Calculated properties

- Zn₃BeS₂Se₂ (Cmm2), -1% biaxial strain in the (001) plane: r2SCAN static k value 8.6
- Na2HgSiSSe3 (Cm): PBEsol (remark: doubtful) static k value 12.3
- RaCaSe2 (R-3m), on the lattice of RaPbSe2: r2SCAN static k value 14.0
- K₂AsOF₅ (I4mm): r2SCAN+D4 static k value 5.1